- NaCrTiS4 (Cm, #8): HSE theoretical band gap 1.12 eV
- Sn2BiSbSe5 (R3m, #160): vdW-DF-cx electronic density of states near the Fermi level (within about 0.2 eV) 0.132 states/eV per atom
- CsN3 (R-3m, #166): mBJ (remark: doubtful) directional harmonic mean hole mass ⟨1/m_h*⟩⁻¹ 3.561 m0
- Lu2ZrO5 (C2/c): r2SCAN+rVV10 mean atomic volume 13.6 Å3/atom
- ordered Hf0.5Zr0.5Br4 (P2, #3): B3LYP+SOC theoretical lowest direct band-gap energy E_dir 4.370 eV
- FrCsPb2F6 (Fm-3m, #225): MS-PBEl average electron effective mass 0.44 m0
- ordered ZnTe0.5Se0.5 (P-4m2, #115): HSE (remark: doubtful: it includes the strain energy of another functional's geometry) mixing enthalpy with respect to F-43m ZnTe and F-43m ZnSe 23.84 meV atom⁻¹
- ZrPtNi4 (F-43m, #216), P = 5 GPa: DFT-LDA mean atomic volume 12.0 Å3/atom
- Sc4HfNbCo6 (I4/mmm, #139): SevenNet-0 (machine-learned potential) incompressibility 128 GPa
- SrPtAs2 (P2/m, #10): GGA-PBEsol elastic Debye temperature θ_D 230.0 K
- Mg2Zn3CdS2Se4 (P1, #1), biaxially strained by -4.5% in the (100) plane, cell otherwise fixed: GGA-PBEsol (remark: without LO-TO splitting) ω_max(Γ) 411 cm-1
- Sn2Ge2RuP4 (P1, #1): LAK average electron effective mass 0.24 m0